Computed values

ZrTiNi2Ge2 (R3m) by vdW-DF3-opt2 => volume 15.7 Å³/atom
thortveitite-type Sc2Ge2O7 by DFT (r2SCAN) => formation energy -2.77 eV/atom
rhombohedral Al5N3P2 (R-3m, #166) by DFT (LDA) (remark: doubtful: it includes the strain energy of another functional's geometry) => formation energy -0.95 eV/atom
tetragonal CaLaSe2 (P4/mmm, #123) by SG4 => formation energy -1.97 eV/atom
orthorhombic NbVRh2Pt2Zn2 (C222, #21) by OFR2 => calculated band gap 0.00 eV
Nb2PtAu (I4/mmm) by DFT (PBEsol) => density of states within about 0.2 eV of the Fermi level 0.700 states/eV per atom, mean Fermi velocity 5.410 10⁵ m/s, shear modulus (Hill average) 93.99 GPa, Young's modulus (Hill average) 247.8 GPa, elastic constant C11 280.1 GPa, elastic constant C12 195.2 GPa
orthorhombic GaAl2P2Sb (Imm2, #44) by rSCAN => calculated band gap 1.06 eV
monoclinic ordered PbSi1.5Ge1.5 (Cm, #8) by hybrid DFT (HSE06) => energy of mixing from PbSi3 and PbGe3 in the C2/m structure 14.73 meV/atom
tetragonal Ti4WCo3 (P4/mmm, #123) by r²SCAN+rVV10 => density of states within about 0.2 eV of the Fermi level 0.899 states/eV per atom
cubic MgPt6Pd (Fm-3m, #225) by PET-OMAD-S (machine-learned potential) => formation energy -0.33 eV/atom
tetragonal Ga3P2Sb (I-4m2, #119), at p = 6 GPa by DFT (r2SCAN) => change in volume -6.742 %
tetragonal CuPt4 (I4/m, #87), +1.6% (001) biaxial strain, out-of-plane dimension fixed by PET-MAD-S 1.6 (machine-learned potential) => energy relative to the unstrained cell 10.58 meV/atom, mean in-plane stress, positive in tension 6.902 GPa